crystal & system & functional & diagonal element of the isotropic on-site force-constant matrix of Sb [eV/Å²] \\
\hline
3C-gallium monophosphide & point defect Sb$_{\mathrm{Ga}}$, net charge +2 e & PBEsol & 12.7 \\